First-principles data

Calculations on a sheet of Ga2SeS in R3m (3 layers) with SevenNet-l3i5+D3(BJ) (machine-learned potential) yield a cleavage energy Ecl of 0.31 J/m2.
Calculations on the (11-20) surface of HfPd4Al3 in R-3m (8.8 Å film) with r²SCAN yield a specific surface energy of 1.38 J/m2.
With r²SCAN, we obtain for tetragonal Hf₃Te₂ in I4/mmm, No. 139 a N(E) within ~0.4 eV of EF of 0.501 states/eV per atom.
With HSEsol, we obtain for the (100) surface of orthorhombic CuTa₂O₆ in Imm2, No. 44 (t_film = 11.3 Å) an ionization energy of 8.04 eV.
With HSE03, we obtain for the (112̄0) surface of rhombohedral MgZn₄S₃Te₂ in R3m, No. 160 (t_film = 8.0 Å) an EA of 3.28 eV.
Calculations on the (101̄0) surface of hexagonal ScRhAs in P6̄2m, No. 189 (t_film = 11.4 Å) with r2SCAN+SOC yield a N(E) within ~0.2 eV of EF of 0.633 states/eV per atom.
With r2SCAN+D3(BJ)-ATM, we obtain for a sheet of PdSe6I2 in P-1 (2 layers) a calculated smallest valence-to-conduction band gap at the same k-point of 1.094 eV.
With MS-B86bl, we obtain for the (101) surface of tetragonal Hf₃Mn₂Pd in P4/mmm, No. 123 (t_film = 9.0 Å) a vacuum work function of 3.44 eV.
With rVV10, we obtain for selenium-site chlorine (Cl_Se) (next to 1 Pt and 2 Sn) in monoclinic VSn₂PtSe₈ in P2/m, No. 10 (substituted fraction x = 1/16) a substitution energy E_sub of -1.08 eV.
Calculations on the (112̄0) surface of hexagonal Ag₃Cu in P6̄m2, No. 187 (t_film = 7.0 Å) with LDA (remark: doubtful: the cells may differ in a second way, such as a distortion that only some of them made, so their differences needn't come from the stated change) yield a N(E) within ~0.2 eV of EF of 0.316 states/eV per atom.
Calculations on Pb substituting for Mg in MgYPd2 in P4/mmm (1 in 8) with HSE03 yield a N(E) within ~0.4 eV of EF of 0.372 states/eV per atom.
With HSE, we obtain for the (001) surface of orthorhombic perovskite BaHfS₃ (t_film = 10.4 Å) (remark: doubtful: the cells may differ in a second way, such as a distortion that only some of them made, so their differences needn't come from the stated change) a calculated band gap Eg of 1.99 eV.